We ran GGA-PBE on AuCr<sub>2</sub>O<sub>4</sub>Ru (C2/m, No. 12) (remark: not the ground state) and found that its average distance from the Ru site to its 2 nearest neighbors is 2.036 angstrom.